Calculated properties

formula & method & minimum interfacial distance [Å] & interface dipole Δ [eV] \\
\hline
PaN(111) [Fm-3m]/SiC$_2$N$_4$(111) [Pn-3m] interface & r2SCAN+rVV10 & 2.36 & -0.436 \\